Simulation summary

When the neutral Cu vacancy in RuCo2Cu [I-4m2, tetragonal] (36-atom cell, μi = μi(pure element)) is calculated with PBEsol (remark: doubtful), the defect formation energy is 1.48 eV.
We ran PET-OMAD-S (machine-learned potential) on SrPtWO6 [P312] and found that its V/N is 14.0 Å3/atom.
We ran LDA on Mn substituting for Co (next to 2 Co, 4 Cr and 6 Hf) in HfCrCo [Amm2] (1 in 12) (remark: doubtful: it includes the strain energy of another functional's geometry) and found that its substitution energy E_sub is 0.24 eV.
We ran GAM on CaRhSiN [P4/nmm, tetragonal] and found that its calculated energy gap is 0.00 eV.
We ran HSE06 on the Rb2ReCl6 (111) surface [Fm-3m, cubic] (t_film = 17.2 Å) (remark: not the ground state) and found that its surface energy per unit area is 0.06 J/m².
We ran vdW-DF3-opt2 on the SrMgGa4 (11-20) surface [P-6m2, hexagonal] (t_film = 11.0 Å) and found that its work function φ is 3.77 eV.
We ran PBEsol on the (11-20) surface of SnGe4Se4Te [R3m] (8.0 Å film) and found that its electron affinity χ is 4.16 eV.
We ran PBEsol on a Mo dopant on a Cr site in WCr4Ga [F-43m, cubic] (sublattice concentration 1/16) and found that its substitution energy E_sub is 0.62 eV.
We ran PET-OMAD-S (machine-learned potential) on the Ba3Al2Sn2 (100) surface [Immm, orthorhombic] (t_film = 4.6 Å) and found that its surface energy per unit area is 0.60 J/m².
When HgCd4S2Se3 [Cm] is calculated with r2SCAN, the V/N is 27.6 Å3/atom.
We ran r2SCAN on a Ti dopant on a Mn site in MnFeIr2Co2Ga2 [P-4m2, tetragonal] (sublattice concentration 1/4) and found that its lattice parameter a is 4.184 Å, its unit cell dimension c is 5.901 Å, its mean dopant-site bond length (CN = 8) is 2.573 Å and its atomic volume change ΔΩ/Ω0 is 0.669 %.
When an In dopant on a Sb site in Zr6CuSb2 [P-62m, hexagonal] (In doping level: 25%) is calculated with HSE06, the density of electronic states g(E) within roughly 0.4 eV on either side of the Fermi level is 0.662 states/eV per atom.
When the Zr4CuC2N (11-20) surface [R-3m, rhombohedral] (t_film = 4.9 Å) is calculated with LDA, the work function φ is 3.51 eV.
We ran SOGGA11 on a Sr dopant on a Ca site in CaTaAs2 [R-3m, rhombohedral] (sublattice concentration 1/7) (remark: doubtful: it includes the strain energy of another functional's geometry) and found that its substitution energy E_sub is 0.29 eV.
When the Ga2AlPAs2 (010) surface [Imm2, orthorhombic] (t_film = 17.8 Å) is calculated with PBEsol, the surface energy per unit area is 0.68 J/m².
We ran r2SCAN on a Ga dopant on an Au site in CrPt6Au [P4/mmm, tetragonal] (sublattice concentration 1/4) and found that its substitution energy E_sub is -1.83 eV.
When a neutral Au-on-In antisite in AuAgIn4 [P4/mmm, tetragonal] (24-atom cell, μi = μi(pure element)) is calculated with r²SCAN+SOC (remark: doubtful: it includes the strain energy of another functional's geometry), the defect formation energy is 0.42 eV.
We ran PBEsol on the ordered GaP0.4Sb0.6 (11-20) surface [R3m, rhombohedral] (t_film = 4.1 Å) and found that its ionization potential is 5.11 eV.
When the (101) surface of Nb5Mo4Al [P4/mmm] (9.5 Å film) is calculated with MS-B86bl, the work function φ is 3.59 eV.
When the (100) surface of Fe8Ni [I4/mmm] (8.4 Å film) is calculated with r2SCAN, the surface energy per unit area is 2.66 J/m².
When Co3Ni2O8 [C2/m, monoclinic] is calculated with PBEsol, the ΔHf is -0.97 eV atom⁻¹.
When Pt3Au [P4/mmm, tetragonal] is calculated with r2SCAN, the V/N is 15.9 Å3/atom.
We ran SevenNet-0 (machine-learned potential) on a Bi dopant on a Ba site (10-fold site) in barium iridium trioxide [C2/c, monoclinic] (sublattice concentration 1/6) and found that its substitution energy E_sub is 3.90 eV.
We ran PBEsol on a Pt dopant on an Ir site in FeIr3 [Pm-3m, cubic] (Pt doping level: 16.7%) and found that its spin polarization around the Fermi energy is 12.73 % and its total spin magnetic moment of the cell is 6.433 μB.